Simulation summary

Within GGA-PBEsol, IrAgS$_{2}$ (R3m, no. 160) (remark: doubtful: the gap is so narrow that the bands may be inverted) is found to have a hole effective mass (harmonic mean over directions) of 1.005 m0.
Cu3PO4 (P-3m1) was studied in r2SCAN+D3(BJ) (remark: doubtful), where its hole effective mass (harmonic mean over directions) equals 2.547 m0.